- HgSiF6 (space group R-3): LDA E$_f$ -2.73 eV/atom
- SrMg$_3$S$_4$ (space group No. 123): PET-OMat-S (machine-learned potential) E$_f$ -1.49 eV/atom
- NaBiOTe (space group No. 129): HSE06 E$_f$ -0.76 eV/atom
- PbGe$_9$ (space group No. 8): OFR2 (remark: doubtful: it includes the strain energy of another functional's geometry) E$_f$ 0.07 eV/atom
- In$_4$GaBP$_6$ (space group No. 21): PBEsol E$_f$ -0.13 eV/atom
- Ta$_2$VC$_3$ (space group No. 164): WC E$_f$ -0.58 eV/atom
- Ba$_2$SrCa (space group No. 65): OFR2 (remark: doubtful: it includes the strain energy of another functional's geometry) E$_f$ 0.03 eV/atom
- HfTiNS (space group No. 160): MACE-MPA-0 (machine-learned potential) E$_f$ -1.58 eV/atom
- ordered Cd$_{0.5}$Hg$_{0.5}$S$_{0.25}$Se$_{0.25}$Te$_{0.5}$ (space group No. 35): PET-OMAD-S (machine-learned potential) E$_f$ -0.30 eV/atom
- Zr2SiPTe2 (space group P-4m2): r²SCAN+D3(BJ) E$_f$ -1.04 eV/atom
- RhPtAl2 (space group Fm-3m): HSE06 (remark: doubtful: it includes the strain energy of another functional's geometry) E$_f$ -1.18 eV/atom
- RhPtCu$_4$ (space group No. 123): HSE06 E$_f$ -0.04 eV/atom
- Zr$_2$HgN (space group No. 63): vdW-DF3-opt1 E$_f$ -1.21 eV/atom
- MgRh$_2$In (space group No. 123): PBEsol E$_f$ -0.50 eV/atom
- InGa$_3$P$_3$Bi (space group No. 160): PBEsol E$_f$ -0.15 eV/atom
- Pb4ZnS3Se2 (space group I4mm): PBEsol E$_f$ -0.49 eV/atom
- Ba$_2$PdGe (space group No. 38): SCAN+rVV10 (remark: doubtful: it includes the strain energy of another functional's geometry) E$_f$ -0.67 eV/atom
- BaAu$_3$Ge (space group No. 107): TM (remark: doubtful: the cell isn't fully relaxed) E$_f$ -0.44 eV/atom
- LaZnAl (space group No. 46): vdW-DF2 (remark: doubtful: it includes the strain energy of another functional's geometry) E$_f$ -0.45 eV/atom
- BaMg$_3$Te$_4$ (space group No. 194): LDA E$_f$ -1.03 eV/atom
- LuZrGe (space group No. 129): PET-OMAD-S (machine-learned potential) E$_f$ -0.74 eV/atom
- K$_4$Cu$_3$Ag (space group No. 25): PET-OMAD-S (machine-learned potential) E$_f$ 0.35 eV/atom
- ScHf$_5$ (space group No. 189): LAK E$_f$ -0.01 eV/atom
- Au2CdSiS4 (space group I-42m): PET-OMat-S (machine-learned potential) E$_f$ -0.30 eV/atom
- RbHgBiBr3Cl3 (space group P1): AM05 E$_f$ -1.12 eV/atom
- Ga$_2$S$_2$Te (space group No. 109): LDA E$_f$ -0.61 eV/atom
- Ti2AlC MAX phase (space group P63/mmc): r²SCAN+SOC E$_f$ -0.83 eV/atom
- Al$_4$P$_2$AsSb (space group No. 160): r2SCAN E$_f$ -0.54 eV/atom
- pseudocubic Si$_3$P$_4$ (space group No. 215): vdW-DF E$_f$ -0.12 eV/atom
- PdCu2Sn2 (space group P-6m2): PBEsol E$_f$ -0.14 eV/atom
- HfZr$_2$Zn$_3$Al$_6$ (space group No. 12): r2SCAN E$_f$ -0.49 eV/atom
- InAuCu2Sn8 (space group I4/mmm): SevenNet-l3i5 (machine-learned potential) E$_f$ 0.02 eV/atom